First-principles data

| compound | symmetry | functional | remark | bulk modulus B [GPa] |
|---|---|---|---|---|
| Hf2AlSi2 | Immm | MACE-MPA-0 (machine-learned potential) | - | 144 |
| ordered In0.2Al0.8N | Imm2 | PET-MAD-S 1.6 (machine-learned potential) | - | 187 |
| SnAuSr | P6_3/mmc | PBEsol | doubtful: it relaxed to a cell whose proportions differ from the given one's by over 8% | 43 |
| Cu2Mg2Ca3P4 | P-3m1 | PBEsol | - | 71 |
| GaNiP | F-43m | SOGGA11 | - | 109 |
| Pd2PtZr | Cmcm | MACE-MPA-0 (machine-learned potential) | - | 189 |
| Ga6PAs2Sb3 | P3m1 | PBEsol | - | 60 |
| CuTi | Pmma | MACE-MPA-0 (machine-learned potential) | - | 121 |
| PdPtTiMg | F-43m | HSE06 | - | 156 |
| ScPdNiIn | F-43m | optPBE-vdW | - | 116 |
| Cs2GeCl2I2 | I4/mmm | PBEsol | - | 17 |
| RbY2TlSe4 | P-6m2 | PBEsol | - | 42 |
| VHf2C | P6_3/mmc | PET-OMat-S (machine-learned potential) | - | 115 |
| BaTiAs2O8 | C2/m | PBEsol | - | 55 |
| β-TeO3 | - | PBEsol | - | 98 |
| ZrTaNb | P3m1 | PET-OMat-S (machine-learned potential) | - | 135 |
| PdTa2Sb3 | P-4m2 | HSE06 | - | 147 |
| GaAl2K3Sb3H3 | Cm | MACE-MPA-0+D3(BJ) (machine-learned potential) | - | 27 |
| ZnCa2O2ClBr | I4mm | PBEsol | - | 50 |
| Ag3YMg2 | P4/mmm | PET-MAD-S 1.6 (machine-learned potential) | - | 62 |
| Cu2TiMg | Fm-3m | r2SCAN | - | 114 |
| Ge3S4Se2 | P3m1 | HSE06+D3(BJ) | - | 48 |
| Au2Mg2Ca | I4/mmm | PBEsol | - | 62 |
| GaCuRh2 | Fm-3m | r2SCAN | - | 214 |
| Zn4YBa | Immm | MACE-MPA-0 (machine-learned potential) | doubtful: it relaxed to a cell whose proportions differ from the given one's by over 8% | 39 |
| VRuGe | P-6m2 | PBEsol | - | 222 |
| GaRuAl | Cmcm | MACE-MPA-0 (machine-learned potential) | - | 159 |
| NbCrBa2SO5 | I4mm | PBEsol | not the ground state | 123 |
| PdRbCsCl4 | Pmmm | PBEsol | - | 12 |
| InNbO2 | R-3m | MACE-MPA-0 (machine-learned potential) | - | 116 |
| BiAl4AsSb2 | R3m | PBEsol | - | 54 |
| Al2NiAgTi2 | P-6m2 | PET-OMat-S (machine-learned potential) | - | 120 |